According to r²SCAN, neutral antisite Zn on the Cd sublattice (Zn_Cd) in ordered Cd0.8Zn0.2Te (space group #82) (30-atom supercell, elemental reference states) has a formation energy of 0.08 eV. According to r2SCAN+D3(BJ)-ATM, Ca3PdZn8 (space group #12) has a density of states within about 0.4 eV of the Fermi level of 0.391 states/eV per atom. According to r²SCAN, HCoO2 (space group R-3m) has a theoretical widest gap near the Fermi level of 1.677 eV and a theoretical gap between filled and empty levels of 1.677 eV. At the HSE06 level, Ta6Mo2W3Co (space group Immm) shows a density of states within about 0.4 eV of the Fermi level of 0.475 states/eV per atom and an energy of mixing from Ta6Mo5Co and Ta6W5Co in the Immm structure of 11.78 meV/atom. According to r²SCAN, the Hf3Ru2Pd (110) surface (space group #123) (9.0 Å thin film) has a surface energy of 2.01 J/m². According to r2SCAN+rVV10, a neutral Mg-site vacancy (V_Mg) in ordered Mg0.25Cd0.25Zn0.5O (space group #82) (supercell of 32 atoms) has a net spin moment of the cell of 2 μB and a largest spin moment on one atom of 0.436 μB. At the HSE06 level, ordered MgHf0.75Zr0.25RhGa (space group #215) (remark: doubtful: it includes the strain energy of another functional's geometry) shows a formation energy of -0.64 eV per atom. At the r²SCAN level, La4Co2Zn3 (space group #10) shows a density of states within about 0.4 eV of the Fermi level of 0.826 states/eV per atom. At the PBEsol level, ordered Ta0.625Nb0.375 (space group #123) shows a bulk modulus of 198 GPa. According to r²SCAN, a freestanding sheet of NbCr2Se6 (space group #12) (1 ML) has a net magnetic moment of 0.60 μB per atom. According to HISS, a neutral O interstitial (O_i) in ScZrSi (space group #129) (supercell of 24 atoms) has a density of states within about 0.4 eV of the Fermi level of 0.406 states/eV per atom. At the HSE06 level, Mg4ZnGa (space group P4/mmm) shows a density of states within about 0.2 eV of the Fermi level of 0.304 states/eV per atom. According to HSE06, the Ra2CaSeO6 (110) surface (space group #225) (5.9 Å thin film) has an electron affinity of 2.64 eV. At the HSE03 level, SrAgP (space group #194) shows a theoretical widest gap near the Fermi level of 0.732 eV and a theoretical gap between filled and empty levels of 0.732 eV. At the PBEsol level, Mo-site Er (Er_Mo) in scheelite-type BaMoO4 (space group #88) (1 in every 4 substituted) shows a net spin moment of the cell of 6 μB and a largest spin moment on one atom of 3.136 μB. At the LAK level, Sr-site Ca (Ca_Sr) in SrPd2InSi (space group #129) (with 25% calcium) shows a density of states within about 0.4 eV of the Fermi level of 0.496 states/eV per atom. According to OFR2, a neutral Al-site vacancy (V_Al) (3-fold site) in In3Al2N3As2 (space group #8) (30-atom supercell, elemental reference states) (remark: doubtful: it includes the strain energy of another functional's geometry) has a formation energy of 4.63 eV. According to HSE06, ordered Cs0.5Li0.5CuBr2 (space group #23) has a volume of 34.3 Å³ per atom. According to r2SCAN+D3(BJ), Li2IrCl6 (space group #148) has a formation energy of -1.32 eV per atom. At the r²SCAN level, Zn-site Ga (Ga_Zn) in Sr2Ag3Zn (space group #69) (1 in every 6 substituted) shows a density of states within about 0.4 eV of the Fermi level of 0.513 states/eV per atom. At the r2SCAN+D3(BJ) level, Sc3As2S (space group #164) shows a volume of 19.2 Å³ per atom. According to HSE06, Pt-site Ir (Ir_Pt) (next to 2 Ga and 10 Pt) in Pt8Ga (space group #139) (1 in every 24 substituted) has a density of states within about 0.4 eV of the Fermi level of 0.705 states/eV per atom. According to PBEsol+DMFT, neutral antisite Mn on the As sublattice (Mn_As) in CsMnAs (space group #129) (supercell of 24 atoms) has a largest lasting moment of a d shell in the paramagnet of 3.748 μB and a largest instantaneous moment of a d shell of 3.854 μB. At the vdW-DF level, a neutral Cu interstitial (Cu_i) in HgBr2 (space group #164) (supercell of 27 atoms) (remark: doubtful: the moment doesn't fit the electron count, so bands are partly filled on this k-mesh) shows a net spin moment of the cell of 0.750 μB and a largest spin moment on one atom of 0.244 μB.